Computed values

* TiV2Ga3 (space group Cmmm): DFT (PBEsol) E_form -0.34 eV atom⁻¹